Calculated properties

Compound, Space group, Theory, Volume per atom [Å³ per atom]
InGaP2, Cm, r2SCAN, 22.9